We ran DFT-r2SCAN on Zr<sub>3</sub>CoIr<sub>2</sub>Al<sub>3</sub> intermetallic (P-62m) and found that its quadrupole coupling size (Co) is 52.8 MHz, its highest NQR line (Co) is 11.3 MHz, its field gradient Vzz (Al) is 0.59 ×10²¹ V/m², its field gradient's asymmetry (Al) is 0.38, its quadrupole coupling size (Al) is 2.10 MHz and its highest NQR line (Al) is 0.615 MHz. We ran r2SCAN+rVV10 on the rubidium lanthanum manganese sulfide RbLaMnS<sub>3</sub> (Cmcm) and found that its quadrupole coupling size (La) is 49.1 MHz, its highest NQR line (La) is 10.5 MHz, its field gradient Vzz (Mn) is -4.07 ×10²¹ V/m², its field gradient's asymmetry (Mn) is 0.41, its quadrupole coupling size (Mn) is 32.5 MHz and its highest NQR line (Mn) is 9.45 MHz. When K3Na2InBr6 (C2/m) is calculated with r2SCAN+rVV10, the quadrupole coupling size (In) is 24.9 MHz and the highest NQR line (In) is 3.98 MHz. When the magnesium nickel silicide MgNiSi (Pnma) is calculated with DFT-r2SCAN, the quadrupole coupling size (Ni) is 11.4 MHz, the highest NQR line (Ni) is 6.25 MHz, the field gradient Vzz (Si) is 2.75 ×10²¹ V/m² and the field gradient's asymmetry (Si) is 0.20. When SrPdSi (P21/c) is calculated with DFT-r2SCAN, the quadrupole coupling size (Pd) is 176 MHz, the highest NQR line (Pd) is 51.2 MHz, the field gradient Vzz (Si) is -3.29 ×10²¹ V/m² and the field gradient's asymmetry (Si) is 0.93. We ran DFT-r2SCAN on MoCr<sub>2</sub>Pt<sub>9</sub> intermetallic (P4/mmm) and found that its quadrupole coupling size (Cr) is 2.29 MHz and its highest NQR line (Cr) is 1.15 MHz. We ran DFT-r2SCAN on LiSrPO4 (P61) and found that its quadrupole coupling size (Sr) is 40.1 MHz, its highest NQR line (Sr) is 6.19 MHz, its field gradient Vzz (P) is -0.58 ×10²¹ V/m² and its field gradient's asymmetry (P) is 0.84. When Sc<sub>2</sub>Ru<sub>3</sub>Ga<sub>2</sub> intermetallic (C2/m) is calculated with DFT-r2SCAN, the quadrupole coupling size (Ga) is 15.9 MHz and the highest NQR line (Ga) is 7.98 MHz. When the potassium magnesium vanadium bromide KMgVBr<sub>6</sub> (C2/c) is calculated with r2SCAN+U+rVV10, the quadrupole coupling size (Mg) is 0.696 MHz, the highest NQR line (Mg) is 0.197 MHz, the field gradient Vzz (V) is 6.72 ×10²¹ V/m², the field gradient's asymmetry (V) is 0.67, the quadrupole coupling size (V) is 8.44 MHz and the highest NQR line (V) is 1.72 MHz. We ran DFT-r2SCAN on Sr2Zn2In (Cmmm) and found that its quadrupole coupling size (Zn) is 15.8 MHz, its highest NQR line (Zn) is 4.57 MHz, its field gradient Vzz (In) is -6.37 ×10²¹ V/m², its field gradient's asymmetry (In) is 0.69, its quadrupole coupling size (In) is 119 MHz and its highest NQR line (In) is 19.0 MHz. We ran r2SCAN+rVV10 on CmI2Cl (C2/m) and found that its quadrupole coupling size (Cl) is 7.46 MHz and its highest NQR line (Cl) is 3.90 MHz. We ran DFT-r2SCAN on 2H-LiNbS<sub>2</sub> and found that its quadrupole coupling size (Nb) is 24.2 MHz, its highest NQR line (Nb) is 4.03 MHz, its field gradient Vzz (S) is -2.12 ×10²¹ V/m², its field gradient's asymmetry (S) is 0.00, its quadrupole coupling size (S) is 3.56 MHz and its highest NQR line (S) is 1.78 MHz. When NbNiAu intermetallic (C2/m) is calculated with DFT-r2SCAN, the quadrupole coupling size (Ni) is 9.74 MHz and the highest NQR line (Ni) is 4.96 MHz. We ran r2SCAN+rVV10 on the potassium scandium chloride KScCl<sub>4</sub> (Pbcn) and found that its quadrupole coupling size (Sc) is 7.13 MHz and its highest NQR line (Sc) is 1.52 MHz. When CaLaON (P4/mmm) is calculated with DFT-r2SCAN, the quadrupole coupling size (La) is 48.3 MHz, the highest NQR line (La) is 10.4 MHz, the field gradient Vzz (O) is -3.25 ×10²¹ V/m², the field gradient's asymmetry (O) is 0.00, the quadrupole coupling size (O) is 2.01 MHz and the highest NQR line (O) is 0.604 MHz. We ran r2SCAN+rVV10 on Ru2Re(NH3)10Cl10 (C2/m) and found that its quadrupole coupling size (Re) is 343 MHz and its highest NQR line (Re) is 91.6 MHz. When the copper niobium selenide CuNbSe<sub>2</sub> (P6<sub>3</sub>mc) is calculated with DFT-r2SCAN, the quadrupole coupling size (Nb) is 24.5 MHz and the highest NQR line (Nb) is 4.09 MHz. When BaSrYBiO<sub>6</sub> (F-43m) is calculated with DFT-r2SCAN, the quadrupole coupling size (O) is 4.22 MHz and the highest NQR line (O) is 1.25 MHz. We ran DFT-r2SCAN on BiZnF6 (P-31c) and found that its quadrupole coupling size (Zn) is 4.97 MHz, its highest NQR line (Zn) is 1.49 MHz, its field gradient Vzz (F) is 14.6 ×10²¹ V/m² and its field gradient's asymmetry (F) is 0.19. When the calcium chromium iron carbide CaCrFeC<sub>2</sub> (I-4m2) is calculated with DFT-r2SCAN, the quadrupole coupling size (Cr) is 26.7 MHz, the highest NQR line (Cr) is 13.3 MHz, the field gradient Vzz (Fe) is 3.86 ×10²¹ V/m², the field gradient's asymmetry (Fe) is 0.00, the field gradient Vzz (C) is 1.95 ×10²¹ V/m² and the field gradient's asymmetry (C) is 0.50. When MnZn<sub>2</sub> intermetallic (P6/mmm) is calculated with DFT-r2SCAN, the quadrupole coupling size (Zn) is 14.9 MHz and the highest NQR line (Zn) is 4.45 MHz. We ran DFT-r2SCAN on LaNi<sub>2</sub>Al<sub>9</sub> intermetallic (P6/mmm) and found that its quadrupole coupling size (Ni) is 8.62 MHz and its highest NQR line (Ni) is 4.31 MHz. When the sodium uranium zirconium sulfide Na<sub>2</sub>U<sub>2</sub>ZrS<sub>6</sub> (C2/m) is calculated with DFT-r2SCAN, the quadrupole coupling size (Zr) is 10.6 MHz and the highest NQR line (Zr) is 3.18 MHz. We ran DFT-r2SCAN on Ba2Pd4ZnSb3 (P-4m2) and found that its quadrupole coupling size (Zn) is 12.7 MHz and its highest NQR line (Zn) is 3.80 MHz.